First-principles data

r2SCAN predicts that Ca2N2Se (P-1) has a hydrostatic pressure coefficient of the energy gap of -21.5 meV/GPa, a calculated band gap volume deformation potential of 1.25 eV, a calculated volume deformation potential of the minimum direct band gap of 1.74 eV, a normalized volume derivative of the magnetic moment, (V/M)(dM/dV) of 0.65 and a bulk modulus B of 58.3 GPa.

r²SCAN+rVV10 predicts that GaSiSe (R3̄m) has a hydrostatic pressure coefficient of the energy gap of -27.2 meV/GPa, a calculated band gap volume deformation potential of 0.95 eV, a calculated volume deformation potential of the minimum direct band gap of 0.95 eV and a bulk modulus B of 35.1 GPa.

r2SCAN gives KCuO (I4/mmm) a hydrostatic pressure coefficient of the energy gap of 39.3 meV/GPa, a calculated band gap volume deformation potential of -1.39 eV, a calculated volume deformation potential of the minimum direct band gap of -1.60 eV and a bulk modulus B of 35.4 GPa.

r²SCAN+U predicts that YWO₄ (Cmmm) has a hydrostatic pressure coefficient of the energy gap of -2.3 meV/GPa, a calculated band gap volume deformation potential of 0.44 eV, a calculated volume deformation potential of the minimum direct band gap of 0.05 eV, a normalized volume derivative of the magnetic moment, (V/M)(dM/dV) of 0.18 and a bulk modulus B of 190 GPa.